| Crystal | Case | Theory | Remark | Activation energy for reaction out of the adsorbed state from the Arrhenius equation at 250 °C [eV] | lg(k/s⁻¹) for the reaction starting from the adsorbed state, 250 °C | log10 of the backward rate constant (s⁻¹) at 250 °C | log10 of the reaction probability per impingement at T = 250 °C |
|---|---|---|---|---|---|---|---|
| dried a-SiO2 with strained, exposed Si sites and 1.4 free OH/nm² | reaction SiMe3(NMe2) → SiMe3* + NMe2* (opening one of the surface's Si-O bonds; SiMe3(NMe2) = (dimethylamino)trimethylsilane), supercell area 1.45 nm², p_gas = 10 Pa | transition-state theory on HSE06-D3(BJ)//r2SCAN+rVV10 | r2SCAN+rVV10 missed its lab check on sticking probabilities; a lower path may exist; an unconfirmed saddle; one patch of a glass that a learned potential made; the slab has a lower form; with estimated vibrations | 0.90 | 6.1 | -14.4 | 0.0 |